DFT results

When a neutral interstitial hydrogen atom (H_i) in InGa7Te2Se6 (P3m1, no. 156) (calculated in a cell of 48 atoms) is calculated with r2SCAN+D3(BJ), the largest shift of a host atom is 0.398 Å.

When a neutral interstitial hydrogen atom (H_i) in La5Sb3Br (P63/mcm, no. 193) (calculated in a cell of 36 atoms) is calculated with r²SCAN, the largest shift of a host atom is 0.214 Å.

When a neutral interstitial copper atom (Cu_i) in Li2MgGeTe4 (I-4, no. 82) (calculated in a cell of 32 atoms) is calculated with r²SCAN, the largest shift of a host atom is 0.161 Å.

When a neutral interstitial argon atom (Ar_i) in RbGeF2Cl (P21/m, no. 11) (calculated in a cell of 40 atoms) is calculated with r²SCAN, the largest shift of a host atom is 2.302 Å.

When a neutral S interstitial in CdHg2S3 (I-4m2) (30-atom cell) is calculated with r²SCAN, the largest shift of a host atom is 1.058 Å.

We ran r²SCAN on a neutral native arsenic interstitial (As_i) in In4PAs2Sb (I-4, no. 82) (calculated in a cell of 32 atoms) and found that its largest shift of a host atom is 1.500 Å.

When a neutral O vacancy in Ca3RhFeO6 (R-3c) (44-atom cell) is calculated with HSE06, the largest shift of a host atom is 0.243 Å.

We ran r²SCAN on a neutral native tellurium interstitial (Te_i) in AuGa5Te8 (C2, no. 5) (calculated in a cell of 56 atoms) and found that its largest shift of a host atom is 1.013 Å.

We ran r²SCAN on a neutral native gallium interstitial (Ga_i) in InGa5P4As2 (C222, no. 21) (calculated in a cell of 24 atoms) and found that its largest shift of a host atom is 0.120 Å.

We ran r²SCAN on a neutral Ne interstitial in Sc5Pd4Ge6 (C2/m) (30-atom cell) and found that its largest shift of a host atom is 0.466 Å.

When a neutral native oxygen interstitial (O_i) in O2I (P21/c, no. 14) (calculated in a cell of 24 atoms) is calculated with r2SCAN+D3(BJ), the largest shift of a host atom is 0.379 Å.

When a neutral Se vacancy (next to 1 Hg and 3 Zn) in Hg2Zn5Se2Te5 (P1) (28-atom cell) is calculated with r²SCAN, the largest shift of a host atom is 2.535 Å.

We ran r²SCAN on a neutral native selenium interstitial (Se_i) in Cd4HgSSe4 (Imm2, no. 44) (calculated in a cell of 30 atoms) and found that its largest shift of a host atom is 0.921 Å.

When a neutral H interstitial in Mg10LaPd2 (P-1) (26-atom cell) is calculated with r²SCAN, the largest shift of a host atom is 0.142 Å.

When a neutral native tin interstitial (Sn_i) in MgZnSn3O8 (Cm, no. 8) (calculated in a cell of 26 atoms) is calculated with HSE06, the largest shift of a host atom is 1.813 Å.

We ran r²SCAN on a neutral native tin interstitial (Sn_i) in CdSnSe2 (P-1, no. 2) (calculated in a cell of 24 atoms) and found that its largest shift of a host atom is 0.619 Å.

When a neutral native sulfur interstitial (S_i) in Zn6S2SeTe3 (Cm, no. 8) (calculated in a cell of 36 atoms) is calculated with HSE06, the largest shift of a host atom is 1.055 Å.

We ran r²SCAN on a neutral B interstitial in InAl2B3N6 (Cm) (36-atom cell) and found that its largest shift of a host atom is 1.148 Å.

We ran r²SCAN on a neutral interstitial hydrogen atom (H_i) in ZrTa2NbN4 (P-6m2, no. 187) (calculated in a cell of 32 atoms) and found that its largest shift of a host atom is 0.032 Å.

We ran r²SCAN on a neutral interstitial boron atom (B_i) in Zr3N2 (R-3c, no. 167) (calculated in a cell of 30 atoms) and found that its largest shift of a host atom is 0.137 Å.

We ran r²SCAN on a neutral interstitial hydrogen atom (H_i) in HfNiAl5 (P4/mmm, no. 123) (calculated in a cell of 28 atoms) and found that its largest shift of a host atom is 0.099 Å.

When neutral yttrium on the ruthenium site (Y_Ru) in YRu2Ga2C (P4/mmm, no. 123) (calculated in a cell of 24 atoms) is calculated with r²SCAN, the largest shift of a host atom is 0.157 Å.

We ran r²SCAN on a neutral interstitial hydrogen atom (H_i) in YAgZrS4 (Imma, no. 74) (calculated in a cell of 28 atoms) and found that its largest shift of a host atom is 0.918 Å.

We ran r²SCAN on a neutral native gallium interstitial (Ga_i) in InGa5Sb6 (R3, no. 146) (calculated in a cell of 24 atoms) and found that its largest shift of a host atom is 0.184 Å.

When a neutral H interstitial in Zr2TiN (Immm) (36-atom cell) is calculated with r²SCAN, the largest shift of a host atom is 0.077 Å.

When a neutral nitrogen vacancy (V_N) (next to 2 Ta) in LaTa2N4 (Cmcm, no. 63) (calculated in a cell of 42 atoms) is calculated with r²SCAN, the largest shift of a host atom is 0.239 Å.

We ran PBEsol on a neutral interstitial hydrogen atom (H_i) in NpAsS (P4/nmm, no. 129) (calculated in a cell of 24 atoms) and found that its largest shift of a host atom is 0.132 Å.

When a neutral interstitial lithium atom (Li_i) in Rb2TcF6 (P-3m1, no. 164) (calculated in a cell of 27 atoms) is calculated with PBEsol, the largest shift of a host atom is 0.154 Å.

We ran r²SCAN on a neutral hafnium vacancy (V_Hf) (16-fold site) in Hf4SiC2 (P21/m, no. 11) (calculated in a cell of 28 atoms) and found that its largest shift of a host atom is 0.197 Å.

When a neutral native scandium interstitial (Sc_i) in Ba2ScRuO6 (Fm-3m, no. 225) (calculated in a cell of 30 atoms) is calculated with r²SCAN (remark: not the ground state), the largest shift of a host atom is 2.368 Å.

When a neutral H interstitial in BaSrGa2Al2 (P4mm) (24-atom cell) is calculated with r²SCAN, the largest shift of a host atom is 0.186 Å.

When a neutral native tin interstitial (Sn_i) in AuIn2Sn2Sb (R-3m, no. 166) (calculated in a cell of 24 atoms) is calculated with PBEsol (remark: doubtful: the cell, or its vacuum, may be too small for this result), the largest shift of a host atom is 2.957 Å.